Computed values

According to LDA, GaAlIn2TeSe3 [Cm, monoclinic] (remark: doubtful: it includes the strain energy of another functional's geometry) has an energy of mixing ΔE_mix (reference states: In2AlGaSe4 and In2AlGaTe4, both in space group Cm) of 9.224 meV/atom.